C10H10Br4 in No. 14, at 2 GPa by HISS => calculated smallest direct gap 4.172 eV
Co4 Ni5 Pt1 in No. 38 by HSE06 hybrid DFT (remark: doubtful: it includes the strain energy of another functional's geometry) => formation energy -0.15 eV per atom
ordered Cd0.75Hg0.25Se0.25Te0.75 in No. 156 by r²SCAN0 => volume 33.0 Å³ per atom
Co1 Mn2 Sn1 in No. 216 by r2SCAN meta-GGA => calculated band gap 0.00 eV
delafossite ScCuO2 in No. 166, +3% (11-20) biaxial strain by rigid-ion Morse (force field) => energy relative to the unstrained cell 26.03 meV/atom, mean in-plane stress, positive in tension 10.19 GPa
Ba1 O3 Sr3 in No. 44, +0.5% (001) biaxial strain by BEEF-vdW => calculated smallest direct gap 0.375 eV
ordered Nb3Al0.5Ga0.5 in No. 38 by DFT (PBEsol) => reflectance at 589 nm 59.43 %, refractive index at 589 nm 3.624, extinction coefficient at 589 nm 3.788, refractive index at 193 nm 1.446, extinction coefficient at 193 nm 2.435
In6GaAs7 in R3 by GW (G0W0 from r²SCAN) => calculated band gap 0.38 eV